Compound & System & Method & Remark & Rh-O distance in the transition state (breaking bond) [Å] & Magnitude of the transition state's imaginary frequency (rigid slab) [cm-1] & Net Bader charge on the adsorbate in the transition state [e] & Zero-point correction to the forward barrier [eV] \\
\hline
reaction Rh(acac)(CO)2* → Rh(CO)2* + acac* on Rh(111) precovered with 5.1 O per nm² & 1.57 nm² cell, acac: acetylacetonate & rev-vdW-DF2 & the barrier may be too high, as the path starts above the reactants' lowest state & 2.65 & 54 & -0.25 & -0.06 \\